We ran vdW-DF2 on SiCl4 on unpassivated, bare Mo(110) (non-dissociative adsorption, θ = 0.89 nm⁻²) (remark: the same calculation in r2SCAN+rVV10 missed its lab check; at best metastable, as a reacted form is lower in r2SCAN+rVV10) and found that its Ead (negative values indicate attraction to the surface) is -0.39 eV.
When a neutral vacancy on the titanium sublattice in TiSi2 (space group No. 70) is calculated with RPBE on r²SCAN geometries (remark: not checked against measurements), the E_form vs. elemental bulk Ti is 3.81 eV.
When the aqueous reaction CH3C(O)OOH + Si(OH)3(SiH3) → CH3COOH + Si(OH)3(OSiH3) (undissociated molecules at 1 mol/L in pure water, no explicit solvent) is calculated with r²SCAN-D4/SMD//B3LYP-D4 (remark: checked against only a few measurements), the Gibbs free energy change for the reaction at 25 °C is -530.3 kJ mol⁻¹.
When PdLa (space group No. 63) (r2SCAN-optimized geometry with lattice parameters a < c < b) is calculated with r2SCAN, the specific Sharvin conductance, (001) plane is 0.724 ×10¹⁵ S/m², the specific Sharvin conductance, (100) plane is 0.551 ×10¹⁵ S/m², the specific Sharvin conductance, (010) plane is 0.504 ×10¹⁵ S/m², the specific Sharvin conductance, (110) plane is 0.563 ×10¹⁵ S/m², the specific Sharvin conductance, (101) plane is 0.674 ×10¹⁵ S/m² and the specific Sharvin conductance, (011) plane is 0.690 ×10¹⁵ S/m².
We ran r²SCAN on HSE06 geometries on nitrogen incorporated on the oxygen sublattice in alpha-quartz SiO2 (charge 0, spin 1/2, about C1 symmetry, nucleus: N with 2 Si at 1.70 to 1.71 Å, part of the defect and with the most spin) and found that its e²Qq/h (¹⁴N) is 5.80 MHz and its N↑ − N↓ in the atom's Voronoi cell is 0.866 electrons.
When interstitial H (charge +1; 1.3 Å into the amorphous SiO2 from the interface; nearest its centre are H at 0.0 Å, O at 1.0 Å and O at 1.9 Å) in a stack of SiO2 on Si0.75Ge0.25(110) strained to Si is calculated with PBEsol on HSE06 geometries (remark: atoms' shifts narrowly missed their lab check; one small model of the interface), the defect-induced O 1s BE shift in the initial-state approximation (one atom, 1.0 Å from the defect center) is 2.71 eV, the defect-induced O 1s BE shift in the initial-state approximation (one atom, 1.9 Å from the defect center) is 1.00 eV, the defect-induced Si 2p BE shift in the initial-state approximation (one atom, 2.3 Å from the defect center) is 1.16 eV, the defect-induced Si 2p BE shift in the initial-state approximation (one atom, 2.5 Å from the defect center) is 0.89 eV, the defect-induced O 1s BE shift in the initial-state approximation (one atom, 2.6 Å from the defect center) is 0.86 eV and the defect-induced O 1s BE shift in the initial-state approximation (one atom, 2.7 Å from the defect center) is 0.47 eV.
We ran RPBE//rev-vdW-DF2 on the reaction CHCCHC* → 2 CHC* on Cu(111) (remark: not checked against measurements) and found that its reaction energy with each species adsorbed separately is 0.29 eV.
When the aqueous conversion of [Ce(C2H3O2)(OH)(H2O)5]⁺ (distorted dodecahedral, doublet, ligand bound by 2 carboxyl O) to [Ce(C2H3O2)(OH)(H2O)4]⁺ (pentagonal bipyramidal, doublet, ligand bound by 2 carboxyl O) (balanced by liquid water; ligand, in any protonation state: acetate) is calculated with LC-ωPBE-D3(BJ)/SMD//B3LYP-D4 with no outer waters (remark: not checked against measurements), the standard-state Gibbs free energy change (25 °C) is -4.8 kJ mol⁻¹.
We ran r²SCAN+rVV10 on rescaled PBEsol geometries on the CoSi2 (132) surface (structure: fluorite (C1), reconstruction: none, vicinal to: (111), terrace termination: full Si-Co-Si layer, edge termination: lowest in PBEsol energy at mid-range μ, least coordinated atom: Si (CN 5), Si surplus over bulk and terraces: 1 per period) (remark: not checked against measurements) and found that its surface energy γ (chemical potentials midway between the pure elements' limits) is 2.2 J/m2.
When the gas-phase dissociative electron attachment e⁻ + SiMe2F → SiMeF⁻ + CH3 is calculated with B2GP-PLYP-D3(BJ)//ωB97X-D3(BJ) (remark: not checked against measurements), the thermochemical reaction threshold ΔE(0 K) is 2.00 eV.
When Ni on W's site in W (space group Im-3m) is calculated with r2SCAN, the point-defect relaxation volume from a 216-site supercell calculation is -4.1 Å3, the nearest defect atom–W distance is 2.74 Å and the Bader charge on the Ni point-defect atom is -0.32 e.
We ran r²SCAN on HSE06 geometries on a nitrogen-on-aluminum antisite in wurtzite AlN (charge +3, spin 1/2, about Cs symmetry, nucleus: Al with 4 N at 1.88 to 1.91 Å, 4.77 Å from the atom with the most spin, mean of 2 alike) and found that its N↑ − N↓ in the atom's Voronoi cell is 0.001 electrons.
We ran B2GP-PLYP-D3(BJ)//ωB97X-D3(BJ) on the gas-phase dissociative ionization e⁻ + OsOF4 → OsF4 + O⁺ + 2 e⁻ (remark: not checked against measurements; a ground state's spin is unsure) and found that its thermochemical reaction threshold ΔE(0 K) is 18.73 eV.
We ran r2SCAN on the MgO (211) surface (space group No. 225) (15.4 Å thick slab, relaxed (1×1) surface cell, cleaved between planes 0.86 Å apart, both surfaces terminated by Mg and O, O atom 2.05 Å below the topmost atom) and found that its outward displacement from the ideal bulk position is 0.02 Å, its magnitude of the lateral shift from the unrelaxed bulk position is 0.08 Å, its net Bader charge is -1.66 e and its minimum O-Mg distance is 2.052 Å.
When the gas-phase dissociation Fe(C4H6)⁺ → Fe⁺ + 1,3-C4H6 (ligand: butadiene) is calculated with ωB97M-V//ωB97X-D3(BJ) (remark: not checked against measurements; a ground state's spin is unsure), the ΔE_diss(0 K) is 2.57 eV.
We ran ωB97M-V//PBE0-D3(BJ) on the gas-phase reaction BiH2(OSiMe3) → BiH + SiMe3(OH) (remark: not checked against measurements; the products need a change of spin) and found that its ΔH‡ (298 K), one step is 159.7 kJ mol⁻¹, its single-step Gibbs free energy barrier at 298 K and 1 bar is 160 kJ mol⁻¹, its single-step Gibbs free energy barrier at 500 K and 1 bar is 161 kJ mol⁻¹ and its single-step Gibbs free energy barrier at 700 K and 1 bar is 161 kJ mol⁻¹.
When the reaction Al(C2H5)I2* → AlI2* + C2H5* on Al-terminated γ-TiAl(110) is calculated with harmonic transition-state theory on RPBE//rev-vdW-DF2 (remark: the saddle has no imaginary mode on a rigid slab), the log10(kf/s⁻¹) at 200 °C is 8.6, the log10(kf/s⁻¹) at 300 °C is 9.2, the log10(kf/s⁻¹) at 400 °C is 9.6, the base-10 logarithm of the per-site reverse rate constant in s⁻¹ at 300 °C and unit coverages is 9.3 and the log10 of the reactive sticking coefficient at 300 °C is -0.7.
When the reaction CH3NC(CH2)O* + O* → CH3NC(CH)O* + OH* on the Ru(10-11) surface is calculated with harmonic transition-state theory on RPBE//rev-vdW-DF2, the base-10 logarithm of the per-site forward rate constant in s⁻¹ at 200 °C and unit coverages is 0.7, the base-10 logarithm of the per-site forward rate constant in s⁻¹ at 300 °C and unit coverages is 2.9, the base-10 logarithm of the per-site forward rate constant in s⁻¹ at 400 °C and unit coverages is 4.5 and the base-10 logarithm of the per-site reverse rate constant in s⁻¹ at 300 °C and unit coverages is 5.3.
We ran HSE06 on r²SCAN geometries on an In atom (bonded to 4 O; to 5 O without the defect; 2.88 Å from the defect) at interstitial H (charge -1; as a hydroxyl; nearest metals Zn at 2.4 Å, Zn at 2.5 Å, In at 2.5 Å, In at 2.9 Å and In at 3.3 Å) in amorphous In-Ga-Zn oxide (In:Ga:Zn = 5:1:3) (remark: such values missed their lab check, which had only other elements; a learned potential made the glass; it may ionize in a larger cell; metals trap two of the electrons, and in HSE06 such forms are almost never as stable as charge +1; includes a lasting rearrangement of the glass) and found that its quadrupole coupling constant C_Q of ¹¹⁵In is -160 MHz.
When the gas-phase dissociative ionization e⁻ + AlMe2(NiPr2) → AlMe(NiPr2) + CH3⁺ + 2 e⁻ is calculated with r²SCAN-D4//ωB97X-D3(BJ) (remark: not checked against measurements), the thermochemical reaction threshold ΔE(0 K) is 13.40 eV.
When N2O adsorbed on TiN(111) terminated by a complete O layer on the sites of the next N layer (non-dissociative adsorption, θ = 1.08 nm⁻²) is calculated with r²SCAN+rVV10 (remark: an idealized termination; at best metastable, as a reacted form is lower in r2SCAN+rVV10), the shortest nonbonded O···Ti distance between adsorbate O and surface Ti is 3.51 Å, the largest change in N–O bond distance upon adsorption is 0.001 Å and the largest change in d(N–N) from the free to the adsorbed molecule is 0.000 Å.
When a pair made of boron incorporated on the carbon sublattice and a vacancy on the carbon sublattice in 3C-SiC (space group No. 216) (most stable geometry for each charge state) is calculated with HSE06 (remark: not checked against measurements), the Ω_rel for q = -1 with EF at the valence-band maximum is 2.5 Å3, the V_rel (q = -1, EF = CBM) is 2.9 Å3, the lowest (most negative or least positive) strain derivative of the formation energy among defect orientations, (001) biaxial tension, charge state -1, Fermi level at the valence band maximum is -190 meV/%, the largest (most positive) strain derivative of the formation energy among defect orientations, (001) biaxial tension, charge state -1, Fermi level at the valence band maximum is 237 meV/%, the dE_f/dε for uniaxial stress ∥ [110] (ε > 0 in tension, q = -1, EF = E_VBM, min. over orientations) is -110 meV/% and the max ∂E_form/∂ε for [110] uniaxial stress, tension positive, maximum taken over orientations, charge state q = -1, εF = VBM is 136 meV/%.
We ran RPBE//rev-vdW-DF2 on cyclo[CH2CH2CH2CH2CH] adsorbed on Sc/Si-terminated ScSi(010) (axes c < a < b) (remark: the same calculation in rev-vdW-DF2 missed its lab check; the program warned about an electronic state) and found that its formation energy referenced to gas-phase CH4 and H2 is 4.72 eV.
When an O atom (bonded to 1 Ga and 1 Zn; to 1 Ga and 2 Zn without the defect; 1.53 Å from the defect) at interstitial H (charge +1; as a hydroxyl; nearest metals Zn at 2.5 Å, Zn at 2.7 Å, In at 2.7 Å, Zn at 2.7 Å and Ga at 2.8 Å) in a-InGaZnO (In:Ga:Zn = 1:3:6) is calculated with r2SCAN (remark: not checked against measurements; a learned potential made the glass; includes a lasting rearrangement of the glass; without the cell's charged background, about 0.2 eV higher per unit of positive charge; with the core hole its sign may differ), the initial-state O 1s core-level shift (CLS) from the mean O binding energy in the defect-free film is -0.59 eV and the initial-state O 1s core-level binding energy shift relative to the same atom in the defect-free structure is -0.39 eV.
We ran HSE06 on r²SCAN geometries on a Ga atom (bonded to 4 O at 1.79 to 1.91 Å) in amorphous indium-gallium oxide (3:1 In:Ga) (sample 2, generated by quenching, no defect introduced) (remark: such values missed their lab check; a learned potential made the glass) and found that its ⁷¹Ga QCC (C_Q) is 16.2 MHz.
We ran transition-state theory on HSE06-D3(BJ)//r²SCAN+rVV10 on the reaction O-H* + RuO4 → O-RuO3(OH)* on Cu2O(100) with 5.6×10¹⁴ cm⁻² bridging OH (copper native oxide model) (1.43 nm² periodic slab, gas held at 10 Pa) (remark: r2SCAN+rVV10 missed its lab check on sticking probabilities; a lower path may exist; a structure isn't fully relaxed; an electron probably moves on adsorption; its electronic state is in doubt; the path was followed in a higher electronic state) and found that its Arrhenius parameter Ea for the rate constant from the adsorbed state at 250 °C is 0.76 eV, its common logarithm of the forward reaction rate coefficient (per second, from the adsorbed state) at 250 °C is 5.2 and its log10 of the one-way (forward) rate per site in s⁻¹ at 250 °C, with no reverse reaction is 4.2.
When a subsurface O interstitial in NiSi(111) (Ni/Si termination) (axes b < a < c, the most weakly bound atom of an adsorbed layer of 5.2 O atoms/nm² (4 per cell), with the others left on the surface, most stable site 2.15 to 4.3 Å deep) is calculated with rev-vdW-DF2 (remark: the layer reconstructs the surface, and other reconstructions may be lower), the lowest of three vibrational eigenfrequencies with only the O atom free to move is 360 cm^-1, the ν_mid(O) (middle of 3 modes, fixed host) is 417 cm^-1 and the O local vibrational mode (LVM) frequency, highest of three, host frozen is 539 cm^-1.
When an adsorbed ruthenium cluster of 6 atoms on clean α-Al2O3(0001) (prior to any reaction with the substrate) is calculated with r²SCAN+rVV10 (remark: this method missed its lab check; the flat form isn't level), the energy of the heaped or upright form less the flat-lying form is 0.55 eV.
We ran DD-RSH-CAM + a hydrogenic model with r²SCAN's band mass on B on Zn's site in Zn2SnO4 (space group P4122) (on the 4a site with 6 O neighbours at a mean 2.13 Å) (remark: the host's gap may be too wide; this method missed its lab check) and found that its transition level ε(+/0) measured from the VBM is 4.75 eV and its transition level ε(+/0) measured down from the CBM is 0.03 eV.
We ran r²SCAN+rVV10 on the reaction AlMe2* → AlMe* + Me* (further dissociation; following AlMe3 → AlMe2* + Me*; the grafted Al is bonded to two O of the surface) on bare amorphous InGaZnO4 (slab model with a 1.16 nm² lateral cell) (remark: one patch of a glass that a learned potential made) and found that its zero-point correction to the activation barrier is -0.03 eV and its ΔZPE of reaction is 0.00 eV.
When Pt(CH2CHCH2)2 + SiH2Cl2 → Pt(CH2CHCH2)Cl + SiH2ClCH2CHCH2 (gas-phase ligand exchange) is calculated with transition-state theory with Eckart tunneling on PW6B95-D3(BJ)//ωB97X-D3(BJ) (remark: not checked against measurements), the log₁₀[k∞(100 °C)/(cm³ molec⁻¹ s⁻¹)] is -26.2, the log₁₀[k∞(200 °C)/(cm³ molec⁻¹ s⁻¹)] is -23.9, the log₁₀[k∞(300 °C)/(cm³ molec⁻¹ s⁻¹)] is -22.4 and the log₁₀[k∞(400 °C)/(cm³ molec⁻¹ s⁻¹)] is -21.3.
When the reaction SiHCl3(g) → SiCl3* + H* (dissociative adsorption) at the two atoms of one dimer (bare Si and bare Si) on otherwise Cl-covered Si(001)-2×1 (2.36 nm² cell) is calculated with r²SCAN+rVV10, the Δμ⊥ per cell (TS minus unreacted surface, positive toward vacuum) is 0.11 e Å, the q_Hirshfeld(reacting H) at the TS is -0.06 e and the change in the cell's outward dipole (with the products adsorbed, from the surface before the step) is -0.01 e Å.